Calculated properties

(11-20)-oriented SrCuP surface (P-6m2, No. 187), 18.2 Å film / r2SCAN-L / calculated band gap 0.0 eV